| Formula | Case | Functional | Remark | ¹¹⁵In quadrupolar coupling constant C_Q [MHz] |
|---|---|---|---|---|
| low-density a-InGaZnO4 (ρ = 5.53 g/cm³) | In atom (bonded to 5 O at 2.09 to 2.17 Å), defect-free, quenched sample 3 | LAK on r2SCAN geometries | such values missed their lab check, which had only other elements; a learned potential made the glass | -164 |